Compound	Case	Functional	d_min(Rh–Al), adsorbate Rh to surface Al [angstrom]	Shortest rhodium-rhodium bond from adsorbate to surface [angstrom]	d_min(O–Al), adsorbate O to surface Al [angstrom]	d_min(O–Rh), adsorbate O to surface Rh [angstrom]	Maximum C–C bond distance in the adsorbate [angstrom]	Longest C-O bond length in the adsorbate [angstrom]
Rh(acac) adsorbed on Al/Rh-terminated RhAl(110)	acac: acetylacetonate	rev-vdW-DF2	2.39	2.69	1.89	2.21	1.51	1.38